Calculated properties

Crystal	Symmetry	Method	DOS near EF (about ±0.4 eV) [states/eV per atom]
Hf2ZrCo9	#166	rMS-RPBEl	1.424
SnPt2SeS2	#12	r2SCAN+rVV10	0.236